First-principles data

Formula, Space group, Functional, Result, expt.
WAs, Pnma, r2SCAN+rVV10, mass density 13.28 g/cc; crystal binding energy relative to isolated atoms 5.72 eV/atom; DOS at EF 0.379 per eV per atom, -
Si2BAs, Pna21, r2SCAN meta-GGA, mass density 3.64 g/cc; energy above the convex hull of competing phases 19 meV per atom, -
P3N5 (triphosphorus pentanitride), P21/c, r2SCAN meta-GGA, mass density 2.94 g/cc; energy above the convex hull of competing phases 50 meV per atom; crystal binding energy relative to isolated atoms 4.63 eV/atom, P3N5 (phase not stated): density 2.77 g/cm³ (crystal or theoretical maximum density)
CuFeRh4O8, F-43m, r2SCAN+U, mass density 7.05 g/cc, -